{"compound": "clean Co(0001) surface", "system": "C atom (bonded to O and Mo, and to 3 Co of the surface; one of 2 alike) of intact adsorbed Mo(CO)6, coverage 1.19 per nm²", "method": "RPBE ΔSCF on r²SCAN+rVV10 geometries", "remark": "not checked against measurements; at best metastable, as a reacted form is lower", "chemical shift ΔEb of the C 1s photoelectron line after adding the work function of the surface without adsorbates, taking C attached to O and Mo in gas-phase Mo hexacarbonyl as zero [eV]": -3.10}
{"compound": "Mo(110), with half a layer of O in threefold hollows (2×1)", "system": "C atom (bonded to H, 2 C and Mg; C-C 1.41 to 1.42 Å, C-Mg 2.48 Å; one of 5 alike) of intact adsorbed MgCp2, coverage 0.89 per nm²", "method": "RPBE ΔSCF on r²SCAN+rVV10 geometries", "remark": "not checked against measurements; partly dissociated, with a bond stretched by over 18%", "core-level C 1s binding-energy shift (relative to C bonded to H, 2 C and Mg in gaseous MgCp2, after adding the adsorbate-free surface's work function) [eV]": -1.22}
{"compound": "amorphous SiO₂ with 4.1 F atoms/nm²", "system": "C atom (in C4H12HfO4; bonded to 3 H and O; C-O 1.40 Å; one of 3 alike) of reacted Hf(OMe)4 (split into C3H9HfO3 (on O) and CH3O (on Si)), coverage 0.69 per nm²", "method": "r²SCAN ΔSCF on r²SCAN+rVV10 geometries", "remark": "not checked against measurements; one small patch, and a learned potential made the glass; the surface is metastable, as it has a lower form; other products may be lower", "binding-energy shift of the C 1s photoemission line relative to C attached to 3 H and one O in gaseous tetramethoxyhafnium [eV]": -0.07, "initial-state part of the C 1s shift (relative to C bonded to 3 H and O in gaseous Hf(OMe)4) [eV]": 0.58, "final-state (screening) part of the C 1s shift (relative to C bonded to 3 H and O in gaseous Hf(OMe)4) [eV]": -0.65}
{"compound": "corundum (Al₂O₃)", "system": "complex formed by a C dopant on an Al site and a C dopant on an O site (C_Al–C_O), charge -3, atom: C with 1 C at 1.25 Å and 3 Al at 1.96 to 2.11 Å, part of the defect", "method": "HSE06 ΔSCF on r²SCAN geometries", "remark": "such values missed their lab check", "C 1s BE shift referenced to the carbon-on-aluminum defect with charge +1 [eV]": -11.21}
{"compound": "Si(100)-(2×1), with one H on each dimer atom", "system": "C atom (in C7H7O; bonded to 2 H, O and C) of reacted benzaldehyde (turned into C7H7O (with H from the slab, on Si)), coverage 0.85 per nm²", "method": "r²SCAN ΔSCF on r²SCAN+rVV10 geometries", "remark": "not checked against measurements; other products may be lower", "core-level C 1s binding-energy shift (relative to C bonded to H, O and C in gaseous benzaldehyde) [eV]": -2.04, "initial-state part of the C 1s shift (relative to C bonded to H, O and C in gaseous benzaldehyde) [eV]": -0.47, "final-state (screening) part of the C 1s shift (relative to C bonded to H, O and C in gaseous benzaldehyde) [eV]": -1.57}
{"compound": "bare TiN(100) surface", "system": "C atom (bonded to 3 H and Si; one of 2 alike) of intact adsorbed SiMe2(NMe2)2, coverage 0.86 per nm²", "method": "PBEsol ΔSCF on r²SCAN+rVV10 geometries", "remark": "not checked against measurements; the hole is probably overscreened in this small cell", "chemical shift of the carbon 1s binding energy relative to C with 3 H and one Si as neighbours in bis(dimethylamino)dimethylsilane vapour, with the surface's pre-adsorption work function added [eV]": -0.96}
{"compound": "(2×1)-reconstructed Si₀.₅Ge₀.₅(100) with each dimer atom capped by a single H", "system": "C atom (in C2H5; bonded to 3 H and C) of reacted AlEt3 (split into C4H10Al (on Ge) and C2H5 (on Si)), coverage 0.82 per nm²", "method": "PBEsol ΔSCF on r²SCAN+rVV10 geometries", "remark": "not checked against measurements; one random arrangement of the alloy; other products may be lower", "shift in carbon 1s binding energy from that of carbon bonded to 3 H and one C in the gas-phase AlEt3 monomer [eV]": -0.46}
{"compound": "clean Ru(0001) surface", "system": "C atom (in C5H4; bonded to H and 2 C, and to Ru of the surface; C-C 1.47 to 1.48 Å, C-surface Ru 2.10 Å; one of 2 alike) of the adsorbed product of the step C5H5* → C5H4* + H* (earlier: Cp is adsorbed alone), coverage 0.99 per nm²", "method": "PBEsol ΔSCF on r²SCAN+rVV10 geometries", "remark": "not checked against measurements; the product may have lower forms", "core-level C 1s binding-energy shift (relative to C bonded to H and 2 C in gaseous CpH, 1.35 and 1.46 Å from its heavy neighbours, after adding the adsorbate-free surface's work function) [eV]": -1.45}
{"compound": "bare RuAl(110) surface", "system": "C atom (in C2H5; bonded to 3 H and C, and to Ru of the surface; one of 2 alike) of reacted GaEt3 (split into C2H5Ga (on Al and Ru) and 2 × C2H5 (on Ru)), coverage 1.00 per nm²", "method": "RPBE ΔSCF on r²SCAN+rVV10 geometries", "remark": "not checked against measurements; other products may be lower", "C 1s BE shift referenced to C with 3 H and one C as bonded neighbours in triethylgallium vapour, after addition of the adsorbate-free substrate's work function [eV]": -0.43}
{"compound": "Ir(111), with a quarter layer of O in fcc hollows (2×2)", "system": "C atom (bonded to 3 H and C) of intact adsorbed EtSH, coverage 0.98 per nm²", "method": "RPBE ΔSCF on r²SCAN+rVV10 geometries", "remark": "not checked against measurements; the hole is probably overscreened in this small cell", "core-level C 1s binding-energy shift (relative to C bonded to 3 H and C in gaseous EtSH, after adding the adsorbate-free surface's work function) [eV]": -0.06}
{"compound": "β-Si3N4(0001) with 6.0 NH2 and 6.0 NH per nm²", "system": "C atom (in C7H9Ru; bonded to 3 H and C) of the adsorbed product of the step N-H* + Ru(EtCp)2 → N-Ru(EtCp)* + EtCpH, coverage 0.67 per nm²", "method": "PBEsol ΔSCF on r²SCAN+rVV10 geometries", "remark": "not checked against measurements; the product may have lower forms", "core-level C 1s binding-energy shift (relative to C bonded to 3 H and C in gaseous Ru(EtCp)2) [eV]": -1.30}
{"compound": "clean Rh(111) surface", "system": "C atom (bonded to O and S) of intact adsorbed COS, coverage 1.01 per nm²", "method": "RPBE ΔSCF on r²SCAN+rVV10 geometries", "remark": "not checked against measurements; at best metastable, as a reacted form is lower", "carbon 1s binding energy plus the work function of the adsorbate-free surface, relative to the 1s binding energy of carbon bonded to oxygen and sulfur in COS vapor [eV]": -3.63}
{"compound": "SiO₂/4H-SiC(112̄0) interface", "system": "C atom (bonded to 4 Si at 1.86 to 1.88 Å; 3.1 Å from the defect's centre; 5.3 Å into the 4H-SiC from the interface) at a C vacancy (charge 0; 3.8 Å into the 4H-SiC from the interface) in a stack", "method": "HSE06 ΔSCF", "remark": "atoms' shifts narrowly missed their lab check; one small model of the interface", "EB(C 1s, with defect) − EB(C 1s, same atom without defect) [eV]": -0.18}
{"compound": "bare amorphous InGaZnO4", "system": "C atom (bonded to 3 H and C; one of 2 alike) of intact adsorbed Ru(EtCp)2, coverage 0.86 per nm²", "method": "r²SCAN ΔSCF on r²SCAN+rVV10 geometries", "remark": "not checked against measurements; one small patch, and a learned potential made the glass; a bond of the surface opens", "core-level C 1s binding-energy shift (relative to C bonded to 3 H and C in gaseous Ru(EtCp)2) [eV]": 0.69, "initial-state part of the C 1s shift (relative to C bonded to 3 H and C in gaseous Ru(EtCp)2) [eV]": 1.49, "final-state (screening) part of the C 1s shift (relative to C bonded to 3 H and C in gaseous Ru(EtCp)2) [eV]": -0.80}
{"compound": "fluorinated monoclinic HfO2(001), with 7.6 bridging F per nm²", "system": "C atom (in C3H9Si; bonded to 3 H and Si; C-Si 1.86 Å; one of 2 alike) of reacted SiMe3Cl (split into C3H9Si (on O) and Cl (on Hf)), coverage 0.95 per nm²", "method": "r²SCAN ΔSCF on r²SCAN+rVV10 geometries", "remark": "not checked against measurements; one of several forms of this termination; the surface is metastable, as it has a lower form; other products may be lower", "C 1s binding energy minus that of C bonded to 3 H and one Si in Si(CH3)3Cl gas [eV]": -0.84, "initial-state part of the C 1s shift (relative to C bonded to 3 H and Si in gaseous SiMe3Cl) [eV]": 0.16, "final-state (screening) part of the C 1s shift (relative to C bonded to 3 H and Si in gaseous SiMe3Cl) [eV]": -1.00}
{"compound": "bare anatase TiO2(101)", "system": "C atom (in C2H6N; bonded to 3 H and N; one of 2 alike) of the adsorbed product of the step Hf(NMe2)4 → Hf(NMe2)3* + NMe2*, coverage 0.86 per nm²", "method": "HSE06 ΔSCF on r²SCAN+rVV10 geometries", "remark": "not checked against measurements; the product may have lower forms", "C 1s core-level shift with respect to C bound to 3 H and N in gas-phase Hf(NMe2)4 [eV]": -0.49}